Computed values

Within r²SCAN+rVV10, one K atom on free-standing monolayer 1H-WS2 with a vacancy of one W and all its six S neighbours (where it lands) is found to have a QB(K) of 0.86 e, a local magnetic moment on the K atom from Hirshfeld partitioning of 0.01 Bohr magnetons, a total spin moment M_tot of 1 Bohr magnetons, a closest K–S distance of 3.31 Å and a closest K–W distance of 3.96 Å.
amorphous GeO2 with one added K atom (total charge +1, sample mean over the set of cells) was studied in r2SCAN (remark: a learned potential made the glass), where its Bader charge of K at the migration saddle point equals 0.90 e, its saddle-point net spin moment for migration equals 0 Bohr magnetons, its closest-atom distance from K in the transition-state configuration for migration equals 2.59 Å and its E_strain of the glass (transition state of migration) equals 0.54 eV.
one K atom on a substrate-free 1H-NbS2 single layer with an isolated S vacancy in the upper atomic plane of S (adsorbed from above) was studied in rev-vdW-DF2, where its QB(K) equals 0.88 e, its local magnetic moment on the K atom from Hirshfeld partitioning equals 0.00 Bohr magnetons, its total spin moment M_tot equals 0 Bohr magnetons, its closest K–S distance equals 3.53 Å and its closest K–Nb distance equals 3.91 Å.
Within r2SCAN, an extra K atom in amorphous La2O3 (charge +1, mean over cells) (remark: a learned potential made the glass) is found to have a Q_Bader(K) at the initial minimum of the migration path of 0.80 e, a total magnetisation at the starting point of the migration path of 0 Bohr magnetons, a shortest interatomic distance to K in the initial state of migration of 2.50 Å and a network deformation energy of the glass in the initial configuration of the diffusion hop of -0.81 eV.
one potassium atom on an unsupported 1T-PtSe2 monolayer with two selenium vacancies, one on each side, at the closest possible distance (at the relaxed adatom position) was studied in r²SCAN+rVV10, where its QB(K) equals 0.87 e, its local magnetic moment on the K atom from Hirshfeld partitioning equals 0.01 Bohr magnetons, its total spin moment M_tot equals 1 Bohr magnetons and its closest K–Pt distance equals 3.42 Å.
an extra K atom in H-free amorphous silicon oxycarbide with 9% C (total charge +1, sample mean over the set of cells) was studied in r2SCAN (remark: the glass is a bond-switching model), where its Bader charge of K at the migration saddle point equals 0.94 e, its saddle-point net spin moment for migration equals 0 Bohr magnetons, its closest-atom distance from K in the transition-state configuration for migration equals 2.85 Å and its E_strain of the glass (transition state of migration) equals 0.21 eV.
Within r2SCAN, Ge on Si's site next to interstitial K in alpha-quartz SiO2 in P3221 (charge +1, atom: K with 9 O at 2.42 to 3.22 Å, 3 Si at 2.92 to 3.08 Å and 1 Ge at 3.07 Å, part of the defect) is found to have a net Bader charge on K in the ground state of 0.84 e.
Within r2SCAN, amorphous InGaZnO4 with one added K atom (total charge +1, sample mean over the set of cells) (remark: a learned potential made the glass) is found to have a Q_Bader(K) at the initial minimum of the migration path of 0.83 e, a total magnetisation at the starting point of the migration path of 0 Bohr magnetons, a shortest interatomic distance to K in the initial state of migration of 2.52 Å and a network deformation energy of the glass in the initial configuration of the diffusion hop of 1.18 eV.
Within r2SCAN, an extra K atom in organosilicate glass (SiCOH) with two methyl groups to three Si (charge +1, mean over cells) (remark: the glass is a bond-switching model) is found to have a Bader charge of K at the migration saddle point of 0.91 e, a saddle-point net spin moment for migration of 0 Bohr magnetons, a closest-atom distance from K in the transition-state configuration for migration of 2.55 Å and an E_strain of the glass (transition state of migration) of 0.40 eV.
amorphous Ta36Si14N50 with one added K atom (initial guess: largest voids, structure relaxed, mean across sites) was studied in r2SCAN (remark: a learned potential made the glass), where its QB(K) at the TS of the lowest-Ea hop equals 0.70 e, its Bader volume of K at the saddle point of the lowest-barrier hop equals 14.9 Å³, its magnetic moment of K at the easiest hop's saddle equals 0.0 Bohr magnetons and its nearest-neighbour distance of K at the saddle point of the lowest-barrier hop equals 2.38 Å.
one additional K atom in an amorphous borosilicate network with four B atoms per 15 Si atoms (total charge +1, sample mean over the set of cells) was studied in r2SCAN (remark: the glass is a bond-switching model), where its Bader charge of K at the migration saddle point equals 0.93 e, its saddle-point net spin moment for migration equals 0 Bohr magnetons, its closest-atom distance from K in the transition-state configuration for migration equals 2.70 Å and its E_strain of the glass (transition state of migration) equals 0.44 eV.
an extra K atom in amorphous SiO2 with one OH group to six Si (charge +1, mean over cells' lowest sites) was studied in r2SCAN (remark: the glass is a bond-switching model), where its QB(K) equals 0.91 e and its total spin moment M_tot equals 0 Bohr magnetons.